Crystal & Space group & Theory & Calculated bandgap [eV] \\
\hline
ZnInPS & R3m, #160 & HSE06 & 1.7 \\